Computed values

monoclinic Nb$_{3}$Ge$_{5}$As in C2, No. 5 was studied in LDA, where its E$_{f}$ equals -0.44 eV per atom.
orthorhombic Cs$_{2}$PtP$_{2}$ in Cmcm, No. 63 was studied in LDA, where its E$_{f}$ equals -0.60 eV per atom.
InGaSc4N6 in Cm was studied in GGA-PBEsol, where its E$_{f}$ equals -1.28 eV per atom.
hexagonal BaSnTe in P-6m2, No. 187 was studied in LDA (remark: doubtful: it relaxed to a cell whose proportions differ from the given one's by over 8%), where its E$_{f}$ equals -0.81 eV per atom.
Within MACE-MPA-0 (machine-learned potential), tetragonal NiPdAu$_{2}$Sn$_{8}$ in I4/mmm, No. 139 is found to have an E$_{f}$ of -0.20 eV per atom.
Within rev-vdW-DF2, hexagonal RuZn$_{2}$Al$_{6}$ in P-62m, No. 189 (remark: doubtful: it includes the strain energy of another functional's geometry) is found to have an E$_{f}$ of -0.17 eV per atom.
Within PET-OMAD-S (machine-learned potential), CuInCl4 in I-4 is found to have an E$_{f}$ of -0.86 eV per atom.
trigonal SrLaAg$_{2}$Bi$_{2}$ in P-3m1, No. 164 was studied in PET-MAD-S 1.6 (machine-learned potential), where its E$_{f}$ equals -0.71 eV per atom.
Within RPA@r2SCAN, cubic LaSeCl in F-43m, No. 216 is found to have an E$_{f}$ of -2.36 eV per atom.
monoclinic NaAg$_{3}$Sr$_{2}$S$_{4}$ in Cm, No. 8 was studied in BEEF-vdW, where its E$_{f}$ equals -1.13 eV per atom.
Within PET-MAD-S 1.6 (machine-learned potential), trigonal RbLiGeF$_{6}$ in P312, No. 149 is found to have an E$_{f}$ of -2.99 eV per atom.
GaBiO4 in Cmmm was studied in GGA-PBEsol, where its E$_{f}$ equals -1.30 eV per atom.